{"compound": "CoAuTe4", "space_group": "P2/m", "method": "DFT-r2SCAN", "formation enthalpy [eV atom⁻¹]": -0.12}
{"compound": "FeCuSeI", "space_group": "P3m1", "method": "r2SCAN+rVV10", "formation enthalpy [eV atom⁻¹]": -0.19}
{"compound": "lithium gallate (LiGaO2)", "space_group": "P3221", "method": "DFT-r2SCAN", "formation enthalpy [eV atom⁻¹]": -2.11}
{"compound": "PtPd2Lu3P3", "space_group": "Amm2", "method": "DFT-r2SCAN", "formation enthalpy [eV atom⁻¹]": -1.33}
{"compound": "Tl4Se2O7", "space_group": "Cm", "method": "r2SCAN+rVV10", "formation enthalpy [eV atom⁻¹]": -0.92}
{"compound": "ScYLa2O6", "space_group": "R3", "method": "DFT-r2SCAN", "formation enthalpy [eV atom⁻¹]": -3.76}
{"compound": "Co3NiN", "space_group": "Pm-3m", "method": "DFT-r2SCAN", "formation enthalpy [eV atom⁻¹]": 0.08}
{"compound": "HgCr2O4", "space_group": "Fd-3m", "method": "r2SCAN+U", "formation enthalpy [eV atom⁻¹]": -1.82}
{"compound": "InKSe2", "space_group": "I-42d", "method": "DFT-PBE", "formation enthalpy [eV atom⁻¹]": -0.89}
{"compound": "IrKSe2", "space_group": "P63/mmc", "method": "DFT-PBE", "formation enthalpy [eV atom⁻¹]": -0.62}
{"compound": "Mn5Ni5H", "space_group": "C2/m", "method": "DFT-r2SCAN", "formation enthalpy [eV atom⁻¹]": -0.24}
{"compound": "MoCu3Nd4O12", "space_group": "Pmn21", "method": "DFT-r2SCAN", "formation enthalpy [eV atom⁻¹]": -2.51}
{"compound": "Be2PbK2F8", "space_group": "R-3m", "method": "DFT-PBE", "formation enthalpy [eV atom⁻¹]": -2.96}
{"compound": "BeLi3F5", "space_group": "Pmn21", "method": "DFT-r2SCAN", "formation enthalpy [eV atom⁻¹]": -3.27}
{"compound": "Rh6CaAs4", "space_group": "P-6m2", "method": "DFT-r2SCAN", "formation enthalpy [eV atom⁻¹]": -0.72}
{"compound": "Co3Cs4O8", "space_group": "P-4", "method": "r2SCAN+U", "formation enthalpy [eV atom⁻¹]": -1.19}
{"compound": "germanium dioxide (GeO2)", "space_group": "I-43m", "experiment": "GeO2 (phase not stated): formation enthalpy = -580 kJ/mol (298 K)", "method": "DFT-r2SCAN", "formation enthalpy [eV atom⁻¹]": -1.72}
{"compound": "La4I9Br3", "space_group": "P1", "method": "r2SCAN+rVV10", "formation enthalpy [eV atom⁻¹]": -1.88}
{"compound": "IrLaSe2S", "space_group": "Pnma", "method": "r2SCAN+rVV10", "formation enthalpy [eV atom⁻¹]": -1.40}
{"compound": "GaIn5Mg2", "space_group": "P4/mmm", "method": "DFT-PBE", "formation enthalpy [eV atom⁻¹]": -0.04}
{"compound": "Ti6O3Te4I2", "space_group": "Immm", "method": "r2SCAN+D4", "formation enthalpy [eV atom⁻¹]": -1.66}
{"compound": "NO2Br", "space_group": "Pmmn", "method": "r2SCAN+D4", "formation enthalpy [eV atom⁻¹]": -0.08}
{"compound": "AuSBr", "space_group": "P21/c", "method": "r2SCAN+D4", "formation enthalpy [eV atom⁻¹]": -0.13}
{"compound": "Re2SiO6", "space_group": "P-31m", "method": "r2SCAN+U", "formation enthalpy [eV atom⁻¹]": -2.12}